DFT results

r2SCAN+rVV10 gives a single Co adatom on a single pseudomorphic layer of Rh on Cu(111) (remark: this method missed its lab check on metal adatoms; the slab's magnetism may be an artefact; the added element's arrangement is assumed) an adsorption energy from the free atom (negative if bound) of -3.574 eV.